crystal & symmetry & system & functional & surface formation energy [J m-2] \\
\hline
MgScV2MoN5 & P63mc & (10-13) surface & PBEsol & 2.10 \\
TaMnAl & Cmcm, no. 63 & (110) face & r2SCAN & 2.33 \\
K8Ag2WS8 & C2 & (010) surface & r2SCAN & 0.21 \\
K$_8$Ti$_9$Te$_{18}$ & Cm, no. 8 & (001) face & r²SCAN+rVV10 & 0.35 \\
Rb$_3$Li(BF$_4$)$_4$ & Pm, no. 6 & (001) face & r2SCAN & 0.13 \\
calcium nickel nitride & P4$_2$/mmc, no. 131 & (103) face, spin polarisation off & PBEsol & 1.54 \\
ZrFe$_3$Co$_8$Al$_4$ & I4/mmm, no. 139 & (101) face & r2SCAN & 2.58 \\
GdFe5Al4 & Pmmm & (111) surface & r2SCAN & 1.27 \\
Li$_2$Hf$_2$RhPtAlSn & R3m, no. 160 & (11-20) face & r2SCAN & 1.77 \\
VCrMn$_4$Co$_6$B$_6$ & Pm, no. 6 & (301) face & r2SCAN & 3.03 \\
Cs4CuAu3Ge4S16 & Cmmm & (001) surface & r2SCAN & 0.14 \\
chalcopyrite copper thiogallate & - & (102) face & r2SCAN & 0.61 \\
Fe$_2$Pd$_3$CuAl$_6$ & P-3m1, no. 164 & (01-14) face & r2SCAN & 1.47 \\
CoPd$_3$S & R-3c, no. 167 & (01-12) face & r2SCAN & 1.12 \\
niobium monophosphide & I4$_1$md, no. 109 & (103) face & r2SCAN & 2.30 \\
Fe$_4$CoAl$_5$ & P4/m, no. 83 & (130) face & r2SCAN & 2.12 \\
CdMnGeO$_4$ & Pnma, no. 62 & (301) face & r²SCAN+U+rVV10 & 1.07 \\
BaSr$_3$Ag$_4$Bi$_4$ & P2/m, no. 10 & (112) face & r²SCAN+rVV10 & 0.74 \\
TaNb5WBi & Pmm2 & (100) surface & r2SCAN & 2.10 \\
La$_3$Pt$_2$Au$_3$Bi & P-62m, no. 189 & (20-21) face & PBEsol & 0.92 \\
AgH$_2$F$_3$ & C2/c, no. 15 & (10-2) face & r2SCAN & 0.16 \\
LiAl(SeO$_4$)$_2$ & C2/m, no. 12 & (112) face & r2SCAN & 0.38 \\
KCoO$_2$ & I-42d, no. 122 & (110) face & r2SCAN & 0.59 \\
zinc-blende mercury(II) selenide & - & (211) face & r²SCAN+rVV10 & 0.31 \\